{"compound": "Cl2INa5O4", "space_group": "No. 38", "method": "r2SCAN shifted to the HSE06 gap", "RI at 589 nm (along a)": 1.64, "n (E ∥ b, λ = 589 nm)": 1.70, "refractive index n_c at 589 nm": 1.56}
{"compound": "Co4MgO28P8", "space_group": "No. 1", "method": "r2SCAN+U shifted to the HSE06 gap", "refractive index at 51° from [001] at a wavelength of 589 nm": 1.44, "refractive index at 589 nm in a direction 40° from the b axis": 1.83, "refractive index at 589 nm for light polarized at 15° to a": 2.02}
{"compound": "Bi2IO4Y", "space_group": "No. 123", "method": "r2SCAN shifted to the HSE06 gap + spin-orbit coupling", "ordinary refractive index at 589 nm": 2.83, "refractive index n_c at 589 nm": 2.58}
{"compound": "Cs2CdHfS4", "space_group": "Fddd", "method": "r2SCAN+rVV10 shifted to the HSE06 gap", "RI at 589 nm (along a)": 2.12, "n (E ∥ b, λ = 589 nm)": 2.06, "refractive index n_c at 589 nm": 2.03}